First-principles data

| formula | space group | theory | DOS near EF (about ±0.2 eV) [states/eV per atom] | arithmetic mean of the Voigt and Reuss shear moduli [GPa] | Young's modulus (Voigt–Reuss–Hill average) [GPa] | elastic modulus C11 [GPa] | elastic modulus C12 [GPa] | elastic modulus C13 [GPa] |
|---|---|---|---|---|---|---|---|---|
| tetragonal InCaN | #129 | GGA-PBEsol | 0.125 | 43.88 | 110.5 | 121.9 | 45.23 | 47.34 |